Crystal; Space group; Theory; Result; experiment
AuPd₂NaSi₂; Imma; DFT-r2SCAN; "mass density 7.92 g/cm3; energy above the convex hull of competing phases 28 meV per atom; cohesive energy 4.15 eV atom⁻¹; N(EF) 0.227 per eV per atom"; -
In2S3; Fddd; r2SCAN+rVV10; "mass density 4.78 g/cm3; cohesive energy 3.65 eV atom⁻¹"; "In2S3 (I41/amd): cohesive energy = 3.45 eV per atom (heats of formation); In2S3 (β, I41/amd): density = 4.63 g/cm³ (300 K)"
PtY₆S₅; C2/m; DFT-r2SCAN; "mass density 5.62 g/cm3; energy above the convex hull of competing phases -15 meV per atom; cohesive energy 5.88 eV atom⁻¹; N(EF) 0.27 per eV per atom"; -
Al₂GaNi₅; Cmmm; DFT-r2SCAN; "mass density 7.57 g/cm3; energy above the convex hull of competing phases -5 meV per atom; N(EF) 0.49 per eV per atom"; -
Pd₂Se₃; Pmmn; DFT-r2SCAN; "mass density 6.00 g/cm3; energy above the convex hull of competing phases 10 meV per atom; cohesive energy 3.50 eV atom⁻¹"; -
SnLa₃Te₂; C2/c; r2SCAN+rVV10; "mass density 6.34 g/cm3; energy above the convex hull of competing phases -13 meV per atom; cohesive energy 5.13 eV atom⁻¹; N(EF) 0.37 per eV per atom"; -
Pt₆SrP₂; Pa3̄; DFT-r2SCAN; "mass density 14.20 g/cm3; energy above the convex hull of competing phases -39 meV per atom; cohesive energy 5.49 eV atom⁻¹; N(EF) 0.36 per eV per atom"; -
Li₃V₂H₂P₄O₁₆; P1; r2SCAN+U; "mass density 3.04 g/cm3; energy above the convex hull of competing phases 21 meV per atom"; -
AuTc₅Zr₆; Immm; DFT-r2SCAN; "mass density 9.52 g/cm3; energy above the convex hull of competing phases -19 meV per atom; cohesive energy 6.22 eV atom⁻¹; N(EF) 0.52 per eV per atom"; -
Ga₂SrTe₄; Cccm; r2SCAN+rVV10; "mass density 5.33 g/cm3; energy above the convex hull of competing phases -20 meV per atom; cohesive energy 3.45 eV atom⁻¹"; -
ZrHf₃N₃; I4̄3m; DFT-r2SCAN; "mass density 11.86 g/cm3; energy above the convex hull of competing phases 68 meV per atom; cohesive energy 7.24 eV atom⁻¹; N(EF) 0.45 per eV per atom"; -
GaCo₃Gd₃; Cmcm; DFT-r2SCAN; "mass density 8.64 g/cm3; energy above the convex hull of competing phases 52 meV per atom; cohesive energy 4.37 eV atom⁻¹; N(EF) 0.67 per eV per atom"; -